Calculations on the initial uptake of MoCl5 after the inhibitor (dimethylamino)trimethylsilane (100 Pa; a layer with a one-molecule gap in each cell wherever it stays) on bare W(110) surface versus an amorphous Si3N4 surface with 4.3 NH2 per nm² and 4.3 NH per nm² (precursor partial pressure 10 Pa) with transition-state theory on rev-vdW-DF2//r2SCAN+rVV10 (no better than guessing on published processes) (remark: this method missed its lab check on sticking probabilities; first steps on ideal surfaces, not a film's selectivity; one patch of a glass that a learned potential made; the limits are for a further step that takes 1 s or no time; the slab has a lower form; this approach missed its lab check on selectivity; uptake on Si3N4 may be too high; uptake on W(110) may be too high) yield a lower limit of log10 r_uptake(W(110)) − log10 r_uptake(Si3N4) at 550 °C of 0.4 and an upper limit of log10(R_W(110)/R_Si3N4) for uptake at 550 °C of 1.4.